Simulation summary

Formula, Symmetry, System, Theory, Remark, Result
ThAl4C4, I4/m, (130) surface, r²SCAN, "on (130), C next to Th, H to C and Th", DFT-r2SCAN reaction barrier for CH4 dissociation starting from the free molecule and clean surface 0.64 eV; dissociation barrier of adsorbed CH4 (r2SCAN) 0.80 eV; transition-state energy E_TS for dissociative adsorption of CH4 (r²SCAN) 0.64 eV
ScTaC2, R-3m, (10-14) surface, r²SCAN, "on (10−14), C next to Sc, H to C and Sc", DFT-r2SCAN reaction barrier for CH4 dissociation starting from the free molecule and clean surface 1.1 eV; dissociation barrier of adsorbed CH4 (r2SCAN) 1.24 eV; transition-state energy E_TS for dissociative adsorption of CH4 (r²SCAN) 1.10 eV
(1 0 0) Ba6ZrTi4TaN12 surface, No. 11, -, r²SCAN, "on (100), C next to Ba, H to Ba and N", DFT-r2SCAN reaction barrier for CH4 dissociation starting from the free molecule and clean surface 0.52 eV; dissociation barrier of adsorbed CH4 (r2SCAN) 0.64 eV; transition-state energy E_TS for dissociative adsorption of CH4 (r²SCAN) 0.52 eV
LiIrCuZn3, P3m1, (11-20) surface, r²SCAN, "on (11−20), next to Ir", DFT-r2SCAN reaction barrier for CH4 dissociation starting from the free molecule and clean surface 0.77 eV; dissociation barrier of adsorbed CH4 (r2SCAN) 0.88 eV; transition-state energy E_TS for dissociative adsorption of CH4 (r²SCAN) 0.77 eV; r2SCAN final-state (FS) energy of CH4 split into neighbouring adsorbates 0.23 eV
(0 1 0) Ba5P3 surface, No. 63, -, r²SCAN, "on (010), C next to Ba, H to Ba and P", DFT-r2SCAN reaction barrier for CH4 dissociation starting from the free molecule and clean surface 0.83 eV; transition-state energy E_TS for dissociative adsorption of CH4 (r²SCAN) 0.83 eV
(1 0 1) Hf2Nb3Ge4 surface, No. 62, -, r²SCAN, "on (101), next to Hf and Nb", DFT-r2SCAN reaction barrier for CH4 dissociation starting from the free molecule and clean surface 0.23 eV; dissociation barrier of adsorbed CH4 (r2SCAN) 0.52 eV; transition-state energy E_TS for dissociative adsorption of CH4 (r²SCAN) 0.23 eV; r2SCAN final-state (FS) energy of CH4 split into neighbouring adsorbates -0.60 eV
Nd4O5Se, P-3m1, (01-12) surface, r²SCAN, "on (01−12), C next to Nd, H to Nd and O", DFT-r2SCAN reaction barrier for CH4 dissociation starting from the free molecule and clean surface 0.52 eV; dissociation barrier of adsorbed CH4 (r2SCAN) 0.72 eV; transition-state energy E_TS for dissociative adsorption of CH4 (r²SCAN) 0.52 eV
ZnTiN2, Pna21, (100) surface, r²SCAN, "on (100), C next to Ti, H to N and Ti", DFT-r2SCAN reaction barrier for CH4 dissociation starting from the free molecule and clean surface 0.28 eV; dissociation barrier of adsorbed CH4 (r2SCAN) 0.75 eV; transition-state energy E_TS for dissociative adsorption of CH4 (r²SCAN) 0.28 eV
(0 4 1) IrPt4Cu9Ga2 surface, No. 65, -, r²SCAN, "on (041), next to Ir", DFT-r2SCAN reaction barrier for CH4 dissociation starting from the free molecule and clean surface 0.27 eV; dissociation barrier of adsorbed CH4 (r2SCAN) 0.35 eV; transition-state energy E_TS for dissociative adsorption of CH4 (r²SCAN) 0.27 eV
(01-12) AlVO3 surface, No. 148, -, r²SCAN, "on (01−12), C next to V, H to O and V", DFT-r2SCAN reaction barrier for CH4 dissociation starting from the free molecule and clean surface 1.01 eV; dissociation barrier of adsorbed CH4 (r2SCAN) 1.30 eV; transition-state energy E_TS for dissociative adsorption of CH4 (r²SCAN) 1.01 eV
(1 2 1) YAlO3 surface, No. 62, -, r²SCAN, "on (121), C next to Al and Y, H to Al and O", DFT-r2SCAN reaction barrier for CH4 dissociation starting from the free molecule and clean surface 0.93 eV; dissociation barrier of adsorbed CH4 (r2SCAN) 1.09 eV; transition-state energy E_TS for dissociative adsorption of CH4 (r²SCAN) 0.93 eV
(1 1 2) ZnThN2 surface, No. 62, -, r²SCAN, "on (112), C next to Th, H to N and Th", DFT-r2SCAN reaction barrier for CH4 dissociation starting from the free molecule and clean surface 0.62 eV; dissociation barrier of adsorbed CH4 (r2SCAN) 0.83 eV; transition-state energy E_TS for dissociative adsorption of CH4 (r²SCAN) 0.62 eV
Pd11Se10, P4/mmm, (100) surface, r²SCAN, "on the PdSe4 side of (100), next to Pd", DFT-r2SCAN reaction barrier for CH4 dissociation starting from the free molecule and clean surface 1 eV; dissociation barrier of adsorbed CH4 (r2SCAN) 1.11 eV; transition-state energy E_TS for dissociative adsorption of CH4 (r²SCAN) 1.00 eV; r2SCAN final-state (FS) energy of CH4 split into neighbouring adsorbates 0.80 eV
(0 1 0) Mo2BC surface, No. 63, -, r²SCAN, "on (010), C next to Mo, H to C and Mo", DFT-r2SCAN reaction barrier for CH4 dissociation starting from the free molecule and clean surface 0.84 eV; dissociation barrier of adsorbed CH4 (r2SCAN) 0.93 eV; transition-state energy E_TS for dissociative adsorption of CH4 (r²SCAN) 0.84 eV
(0001) Ni14In7WTe14 surface, No. 176, -, r²SCAN, "on the W side of (0001), with the saddle 0.06 eV below the gas", DFT-r2SCAN reaction barrier for CH4 dissociation starting from the free molecule and clean surface 0.00 eV
(1 0 0) La7Tl surface, No. 225, -, r²SCAN, "on the La side of (100), next to La", DFT-r2SCAN reaction barrier for CH4 dissociation starting from the free molecule and clean surface 0.72 eV; transition-state energy E_TS for dissociative adsorption of CH4 (r²SCAN) 0.72 eV; r2SCAN final-state (FS) energy of CH4 split into neighbouring adsorbates -0.78 eV